Simulation summary

When Ca4MgTe2S3 in Imm2 is calculated with DFT (r2SCAN), the formation enthalpy is -1.99 eV/atom.

We ran DFT (r2SCAN) on GaB2P2Sb in P3m1 and found that its lattice constant a is 3.600 Å, its lattice parameter c is 8.908 Å, its ρ is 4.568 g/cm³, its mean nearest-neighbour distance is 2.121 Å, its d_min(Ga–first shell) is 2.271 Å and its largest Ga–ligand distance in the first coordination shell is 2.348 Å.

When VNb2Pt in P42/mmc is calculated with DFT (r2SCAN), the near-Fermi-level density of states (DOS, window half-width ≈ 0.2 eV) is 0.862 states/eV per atom, the spin polarization near the Fermi level is 22.14 % and the highest spin magnetic moment among all atomic sites is 0.831 μB.

When LaAu2InO4 in P-3m1 is calculated with hybrid DFT (HSE06), the atomic volume is 17.2 A^3/atom.